DFT results

DFT (PBEsol) gives tetragonal YLuNb2O8 in I-4, no. 82 (remark: doubtful: the cell and its end members may not have kept one structure) an YNbO4–LuNbO4 mixing energy (I41/a endmembers as reference) of 0.691 meV/atom.